First-principles data

crystal  symmetry  case  method  d$_{min}$(Bi–Bi) [angstrom]
rhodium bismuth phosphide (Rh$_9$BiP$_5$)  P1  close dopant pair  DFT (PBEsol)  3.220
magnesium cadmium bismuth selenide (Mg$_6$Cd$_9$Bi$_2$Se$_{13}$)  P1  close dopant pair  r2SCAN meta-GGA  3.160
magnesium bismuth telluride (Mg$_7$BiTe$_8$)  Cm  close dopant pair  r2SCAN meta-GGA  5.936
Sc7BiTe2Se2  P1  far pair  DFT (PBEsol)  4.197
ordered Sr$_{1.5}$Ca$_{7.5}$BiTe$_8$  P1  close dopant pair  r2SCAN meta-GGA  3.246